Computed values

## ordered Mg0.5Zn0.5O (P3m1, trigonal)
SevenNet-0 (machine-learned potential) results
ΔE relative to the Pmc21 configuration: -5.069 meV per atom

## Cd2SSe (P3m1)
PBEsol results
ΔE relative to the Pmc21 configuration: 4.084 meV per atom

## Hg2SSe (P3m1)
PET-OMat-S+D3(BJ) (machine-learned potential) results
ΔE relative to the Pmc21 configuration: 3.848 meV per atom